{"formula": "P2O5-SiO2 glass with an atomic ratio Si:P of 8:1 (model composition Si32P4O74)", "case": "reaction P-O + H2O → P-OH + H-O of one molecule with one P-O bond, at one 1.56 Å bond picked for a low transition state, with the attacked P bonded to 4 O, and the leaving O to 1 P and 1 Si at an angle of 153° to the bond, before the molecule comes", "xc": "r2SCAN+rVV10", "remark": "the glass is a bond-switching model", "Bader charge on the attacked P atom [e]": 3.76, "AIM charge on the departing oxygen atom [e]": -1.61}